Simulation summary

Task: estimate the r2SCAN ΔSCF on r2SCAN+rVV10 geometries result for a surface Zr atom (bonded to 6 O, and to O of the adsorbate; 1.4 Å below the adsorbate-free surface's top heavy atom; one of 2 alike) beside intact adsorbed O3 on bare, unpassivated (-111) surface of the monoclinic polymorph of ZrO2 (θ = 0.75 nm⁻²) (remark: its lab check passed, but had no case like this; less sure for a transition metal in a compound).
Answer: Zr 3d5/2 relative binding energy (substrate line set to zero) -0.03 eV, Zr 3d5/2 XPS shift due to initial-state effects, measured from the substrate's own peak -0.09 eV and final-state term of ΔEB(Zr 3d5/2) relative to the substrate peak 0.06 eV